Computed values

| Crystal | Symmetry | System | Method | Remark | Result |
|---|---|---|---|---|---|
| rutile tin(IV) oxide | - | N–N complex (N_O–N_O), charge 0, spin 1, about C2h symmetry, nucleus: Sn with 5 O at 2.03 to 2.08 Å and 1 N at 2.10 Å, 2.1 Å from the atom with the most spin, mean of 2 alike | PBEsol on HSE06 geometries | - | net spin on the atom (in its Voronoi cell) -0.004 electrons |
| Si3H8* → SiH3SiH2* + SiH3* on the (111) face of NiSi, Ni/Si-terminated, with 1.9 Cp nm⁻² preadsorbed | - | 1.54 nm² surface supercell | r²SCAN+rVV10//rev-vdW-DF2 | the same calculation in rev-vdW-DF2 missed its lab check on clean surfaces' barriers; the clean surface's cell may differ in width | energy of the transition state less that on the clean surface, both relative to the gas 0.33 eV |
| Si on Hf's site near the interface of monoclinic HfO2(001) on amorphous SiO2 | - | 5.8 Å into the monoclinic HfO2 layer from interface 1, 7-fold coordinated by O | TASK | one site in one model; includes a wider rearrangement of the stack; involves a charge at which the stack's own anions bond to each other; the same calculation in HSE06 missed its lab check | transition level above valence band of monoclinic HfO2 (+2/0) 0.45 eV |
| amorphous In-Ga-Zn-O (In:Ga:Zn = 2:3:1) | - | In atom (bonded to 6 O; to 5 O without the defect; 3.65 Å from the defect) at an O vacancy holding two H (charge 0; as two H on metals; the missing O was bonded to 1 In and 2 Ga; nearest metals Ga at 1.8 Å, In at 2.2 Å, Ga at 2.4 Å, Ga at 3.4 Å and Ga at 3.8 Å) | LAK on r²SCAN geometries | such values missed their lab check, which had only other elements; a learned potential made the glass | quadrupole coupling C_Q of ¹¹⁵In -322 MHz |
| hafnium zirconate | Pc | Ta–Al complex (Ta_Hf–Al_Zr), polar orthorhombic phase, Hf and Zr in alternate (001) planes, charge -1, spin 1/2, about C1 symmetry, nucleus: Al with 5 O at 1.82 to 2.06 Å, part of the defect, 3.86 Å from the atom with the most spin | HSE06 hybrid DFT | the isotropic part lacks core polarization | principal ²⁷Al hyperfine value (smallest in size) -0.26 MHz; principal ²⁷Al hyperfine value (middle in size) -0.30 MHz; principal ²⁷Al hyperfine value (largest in size) 0.68 MHz |
| GaN (10-10) surface, otherwise clean | - | reaction N2H4(g) + CH3* → N2H3* + CH4(g) (exchange with a surface group; the molecule's H atom bonds to the surface group's C atom, and the rest of the molecule stays on the surface) at a surface Ga atom, neighbouring N atom carrying H, lateral cell area 1.32 nm² | rev-vdW-DF2//r²SCAN+rVV10 | not checked against measurements | activation barrier (from the adsorbed state) 1.97 eV; transition-state energy (relative to the separated reactants) -0.04 eV; reverse barrier (from the adsorbed products) 0.88 eV |
| Al3Sc | Pm-3m | randomly placed Mg atoms on Al sites, 12.0 per 100 lattice sites, or 16% of the Al sites | DFT (PBEsol) | - | density 2.94 g/cm³; volume change from the perfect crystal with as many sites (uncertain by 0.5 points or more) 4.0 % |
| the gas-phase reaction SiCl3(CH2CH2CH3) + Si(OSiH3)3 → SiCl2(CH2CH2CH3) + SiCl(OSiH3)3 | - | second reactant: a molecular model of an E′ centre, which is a threefold Si with an unpaired electron; surface modeled: silica | ωB97X-D3(BJ) | - | reaction entropy at 298 K and 1 bar -0.2 J/(mol K) |
| NH2 on β-Si3N4(0001) with 6.0 Cl and 6.0 NH per nm² | - | coverage 0.67 per nm², reacted: its N on 1 Si, Cl came loose from the slab, and in the surface 1 Si-Cl bond opened | r²SCAN+rVV10 | not checked against measurements; other products may be lower | reactive adsorption energy from the gas (negative if exothermic) -0.88 eV |
| zincblende BeO with 8.33% Mg cation substitution | - | fully relaxed, single Be44Mg4O48 SQS | r²SCAN+rVV10 | not checked against measurements | lattice constant a 3.856 Å |
| cubic scandium sesquioxide | - | vacancy–Mg complex (V_O–Mg_Sc), charge -1, on the Sc site with 6 O at 2.12 Å, atom: Sc with 5 O at 2.07 to 2.17 Å, 2.1 Å from the defect | r²SCAN ΔSCF | such values missed their lab check, which had only other elements | core-level Sc 2p binding-energy shift (relative to the same site in the perfect crystal) -1.67 eV; core-level Sc 2p binding-energy shift (relative to the mean over Sc's sites in the perfect crystal) -1.69 eV; initial-state part of the Sc 2p shift (relative to the same site in the perfect crystal) -0.66 eV; final-state (screening) part of the Sc 2p shift (relative to the same site in the perfect crystal) -1.01 eV |
| a-GaZnO (Ga:Zn = 1:2) | - | O atom (of a hydroxyl; neighbours Ga at 1.92 Å (which has 4 O), Zn at 2.08 Å (4 O), Zn at 2.22 Å (5 O); H at 0.970 Å; 0.97 Å from the defect) at interstitial H (charge +1; as a hydroxyl; nearest metals Ga at 2.4 Å, Zn at 2.5 Å, Zn at 2.6 Å, Ga at 2.8 Å and Zn at 3.1 Å) | r²SCAN with a full core hole | such values missed their lab check; a learned potential made the glass | shift of the onset of the O K-edge absorption (relative to the same atom without the defect) 1.83 eV; shift of the centroid of the O K-edge absorption (relative to the same atom without the defect) 0.52 eV |